Simulation summary

r²SCAN predicts that CrB-type WB has a mean Bader basin volume (W) of 12.8 Å³ and a mean Bader basin volume (B) of 7.9 Å³.